Simulation summary

HSE06-D3(BJ)//r2SCAN+rVV10 gives the reaction Hf(HCOO)* + 3 Cl* → Hf vacancy + HfCl3(HCOO)(g) at a top Hf atom (originally bonded to 4 O and 3 Cl) on chlorinated monoclinic HfO2(-111), with 9.2 Cl per nm² (1.31 nm² cell) (remark: not checked against measurements; a state may be metastable; includes the strain of a crowded layer; may include a rearrangement of the surface) an etch product desorption energy of 2.54 eV.
r2SCAN+rVV10 predicts that the reaction Al(OCH3)3* → Al vacancy + Al(OCH3)3(g) at a top Al atom (originally bonded to 3 O and 3 F) on α-Al2O3(0001) slab with a fluorinated surface holding 15.3 F per nm² (surface area of 1.37 nm² per cell) (remark: not checked against measurements; a state may be metastable) has an etch product desorption energy of 5.46 eV.
r2SCAN+rVV10 gives the reaction Al(NMe2)* + 2 F* → Al vacancy + AlF2(NMe2)(g) at a top Al atom (originally bonded to 5 F) on α-AlF3(11-20) (surface area of 1.39 nm² per cell) (remark: not checked against measurements) an etch product desorption energy of 4.50 eV.
RPBE//r2SCAN+rVV10 gives the reaction Ga(acac)3* + 3 H* (on O) → Ga vacancy holding 3 H + Ga(acac)3(g) at a top Ga atom (originally bonded to 3 O) on bare β-Ga2O3(010) (1.37 nm² cell) (remark: not checked against measurements; crowded by its periodic images; the surface is metastable, as it has a lower form) an etch product desorption energy of -0.23 eV.